crystal	case	method	remark	result
the gas-phase protolysis SiH(N(CH3)2)3 + HI → SiHI(N(CH3)2)2 + HN(CH3)2	-	ωB97M-V//ωB97X-D3(BJ)	-	enthalpy change of the reaction at 298 K -20.0 kJ/mol; ΔG of reaction at 100 °C and 1 bar -33.8 kJ/mol; ΔG of reaction at 200 °C and 1 bar -37.4 kJ/mol; ΔG of reaction at 300 °C and 1 bar -40.9 kJ/mol; ΔG of reaction at 400 °C and 1 bar -44.3 kJ/mol
bromine-modified silicon (100) (starting surface: clean, p(2×2) asymmetric dimers, amount added: 6.8 atoms/nm²)	recoil ejection of SiBr from the surface, entire SiBr fragment knocked perpendicularly away from the surface, initially held by 3 Si–Si bonds with its Si atom 2.10 Å lower than the highest atom, lateral cell area 1.18 nm², 0 K	r2SCAN molecular dynamics	not checked against measurements	estimated outward kinetic energy of the ejected SiBr after a recoil of 16.57 eV 6.32 eV; estimated outward kinetic energy of the ejected SiBr after a recoil of 17.5 eV 8.11 eV; estimated outward kinetic energy of the ejected SiBr after a recoil of 21.79 eV 13.54 eV
perovskite BaTiO3 with 1 Sc for Ti and 1 Nb for Ti in 8 formula units	lowest arrangement found, stress-free, space group Cm, pseudocubic axes a ≤ b ≤ c	PBEsol	the same calculation in PBEsol on the r2SCAN+rVV10 structure missed its lab check	ε∞ along a 5.83; ε∞ along b 5.83; c-axis electronic dielectric constant 5.59
a single Ta adatom on bare RuAl(110)	-	transition-state theory on RPBE with rev-vdW-DF2's prefactor	the same calculation in r2SCAN+rVV10 missed its lab check on barriers	surface-diffusion hop rate per path, lowest-barrier direction, 25 °C 6.6e-15 s⁻¹; surface-diffusion hop rate per path, lowest-barrier direction, 100 °C 1.5e-09 s⁻¹; surface-diffusion hop rate per path, lowest-barrier direction, 250 °C 0.0018 s⁻¹; surface-diffusion hop rate per path, lowest-barrier direction, 400 °C 4.3 s⁻¹
acidic H₃O⁺-promoted hydrolysis of GeH(OH)₂-GeH₃ in water breaking the Ge-Ge bond (cluster model of Ge)	reactants plus 3 explicit H2O, etchant conc. 1 M, direct non-adduct route	ωB97M-V/C-PCM//B3LYP-D4	this method missed its lab check; in ωB97M-V/SMD it lies below a neighboring minimum, so is no barrier from that side; probably too high, as the hydronium must stay beside the bond	G(TS2, 2 H transfers) − G(separated reactants) at 25 °C 193.2 kJ/mol
elementary step AlH(CH₃)₂* → AlH(CH₃)* + CH₃* over the Al termination of Al₃Ta(110) in the presence of preadsorbed iodine (5.7 atoms/nm²)	simulation cell of 1.4 nm² in the surface plane	RPBE//rev-vdW-DF2	the layer rearranges into a higher form than its reference, and a lower one may exist; an adsorbed state may be short-lived; only an estimate, as no saddle converged; further bonds break past the saddle	activation energy of the reverse reaction from the separately adsorbed products 0.09 eV
CH₃CCH adsorbed on the Rh (100) facet	-	detailed balance with unit sticking on RPBE//rev-vdW-DF2	the same calculation in rev-vdW-DF2 missed its lab check on binding energies	log10 k_des (s⁻¹) at 200 °C -6.8; log10 k_des (s⁻¹) at 300 °C -2.6; log10 k_des (s⁻¹) at 400 °C 0.3
amorphous InGaZnO4 of low density (4.75 g/cm³)	O atom (of a hydroxyl; neighbours Zn at 1.91 Å (which has 3 O), Ga at 1.95 Å (4 O); H at 0.972 Å; 0.97 Å from the defect) at interstitial H (charge +1; as a hydroxyl; nearest metals Zn at 2.4 Å, Ga at 2.5 Å, Zn at 2.7 Å, Zn at 3.3 Å and Zn at 3.3 Å)	LAK with a full core hole on r2SCAN geometries	such values missed their lab check; a learned potential made the glass; includes a lasting rearrangement of the glass	ΔE_onset (O K-edge XAS, relative to the same atom without the defect) 1.78 eV; O K-edge absorption centroid shift relative to the same atom without the defect 0.86 eV